Simulation summary

formula & symmetry & case & functional & remark & result & experimental value \\
\hline
beta-Sn3N4 & P6_3/m, No. 176 & - & MACE-MPA-0 (machine-learned potential) & - & Voigt–Reuss–Hill shear modulus 36.56 GPa; aggregate Young's modulus Y (VRH) 100.2 GPa; elastic stiffness coefficient c11 178.1 GPa; elastic stiffness coefficient c12 103.4 GPa; elastic stiffness coefficient c13 93.08 GPa; elastic stiffness coefficient c33 223.7 GPa & Sn3N4 (γ, spinel, Fd-3m): shear modulus = 64 GPa (nanoindentation) \\
rhombohedral InAlZnO4 & R3m, No. 160 & (0001) in-plane biaxial strain of +1% & DFT-LDA & doubtful & mh* (harmonic average over directions) 1.931 m_e & - \\